First-principles data

formula & space group & system & method & remark & result \\
\hline
GaIn$_{2}$SSe$_{2}$ & P3m1, no. 156 & at 0.5 GPa & SevenNet-l3i5+D3(BJ) (machine-learned potential) & - & volume per atom 26 Å3/atom \\
FeH$_{6}$Tl & R$\bar{3}$, no. 148 & - & PBEsol+SOC & not the ground state & magnetic moment per atom 0.2 μB per atom \\
CoCu$_{3}$Ni$_{12}$ & P4/mmm, no. 123 & - & r2SCAN & - & density of states within about 0.4 eV of the Fermi energy 1.047 states/eV per atom; spin polarization around the Fermi energy -67.66 %; Hill shear modulus 93.55 GPa; polycrystalline Young's modulus (Hill) 244.3 GPa; elastic modulus C$_{11}$ 278.1 GPa; elastic modulus C$_{12}$ 174.0 GPa \\
Cu$_{2}$NiRu$_{5}$ & R$\bar{3}$m, no. 166 & - & MACE-MPA-0 (machine-learned potential) & - & volume per atom 13 Å3/atom \\
HfSn$_{2}$Te$_{6}$ & C2/m, no. 12 & - & r²SCAN+D3(BJ) & doubtful & density of states within about 0.2 eV of the Fermi energy 0.432 states/eV per atom \\
CGeSi & P$\bar{3}$m1, no. 164 & -3.6% biaxial strain in the (0001) plane & r2SCAN & - & theoretical band gap 0.0 eV \\
Cd$_{4}$HgS$_{2}$Te$_{3}$ & R3m, no. 160 & - & HSE06 & - & theoretical band gap 0.5 eV \\
Au$_{2}$Ca$_{3}$Sb$_{4}$Zn$_{2}$ & P$\bar{3}$m1, no. 164 & - & PBEsol & - & density of states within about 0.4 eV of the Fermi energy 0.140 states/eV per atom \\